Computed values

In$_2$SSe$_2$, free-standing 2D crystal / PBE (remark: doubtful) / electron affinity χ 5.19 eV
Al3AsSb2 (space group P3m1), (11-20) surface, 8.5 Å film / HSE06 / valence band maximum below the vacuum level 5.43 eV
orthorhombic OsB$_2$ (space group Pmmn), (100) slab, 8.6-Å-thick slab / PBE / D(E) averaged from about 0.2 eV below to about 0.2 eV above E$_F$ 0.233 states/eV per atom
orthorhombic PtSi (space group Pnma), neutral Pt vacancy, under -2% of biaxial strain in the (001) plane, 32-atom cell / PBEsol / avg. 1NN radial relaxation around the defect (+ outward, − inward) -0.105 Å / maximum atomic displacement in the host lattice 0.224 Å
Ga$_3$P$_2$As (space group I$\bar{4}$m2) / PBEsol / length of lattice vector a 3.897 Å / lattice constant c 16.52 Å
Gd$_3$LaO$_6$ (space group Pm), As on the O site (site 1 of 6), 1 of 18 replaced / PBE / total magnetization of the cell 64 μ_B / largest atomic spin magnetic moment 6.800 μ_B
ZrPbS$_3$ (space group Pnma), (010) slab, 7.4-Å-thick slab / LDA / theoretical energy band gap 1.52 eV
Sb$_4$S$_3$Te$_3$ (space group Cm), free-standing 2D crystal, 2-layer-thick film / PBE+D3(BJ) / theoretical smallest direct gap 0.343 eV
tetragonal SnO, free-standing 2D crystal, 2-layer-thick film / PBE+D3(BJ) / electron affinity χ 3.49 eV; vs experiment: SnO (P4/nmm): electron affinity = 3.8 eV (printed film about 4 nm thick, UPS)
NbTaLiNaO$_6$ (space group R3) / LDA / average volume per atom 11.0 A^3/atom
GeBi$_2$Sb$_2$Te$_7$ (space group P3m1), Zn on the Sb site (site 2 of 2), 1 of 6 replaced / rev-vdW-DF2 / length of lattice vector a 4.320 Å / lattice constant c 23.80 Å / avg. dopant–NN distance (6 neighbors) 3.140 Å / per-atom volume change ΔV/V$_0$ -0.825 %
AuNaO$_2$ (space group C2/m) / PBE0@PBE / theoretical smallest direct gap 3.924 eV